DFT results

When the Ti–Mg complex (Ti(Si)–Mg(Si)) in 4H-silicon carbide (4H polytype, charge -1, spin 1/2, on the quasi-cubic site of Si and the quasi-cubic site of Si, about C1 symmetry, nucleus: C with 4 Si at 1.88 to 1.90 Å, 2.88 Å from the atom with the most spin) is calculated with PBEsol on HSE06 geometries, the ¹³C isotropic hyperfine parameter a_iso is 8.90 MHz, the b(¹³C) (where A∥ = a + 2b) is 6.13 MHz and the Voronoi spin population of the atom is 0.057 electrons.
We ran hybrid DFT (HSE06) on a Mg-vacancy complex (V(C)–Mg(C)) in diamond (carbon) (charge +1, spin 3/2, about C2h symmetry, nucleus: C with 3 C at 1.49 to 1.51 Å and 1 Mg at 2.10 Å, with the most spin, mean of 2 alike) (remark: a state with opposed spins is lower; the ground state is unsure) and found that its ¹³C isotropic hyperfine parameter a_iso is 45.1 MHz, its b(¹³C) (where A∥ = a + 2b) is 19.2 MHz, its Voronoi spin population of the atom is 0.505 electrons, its integrated s spin density inside the atomic PAW sphere is 0.029 electrons and its Np↑ − Np↓ in the atom's PAW sphere is 0.309 electrons.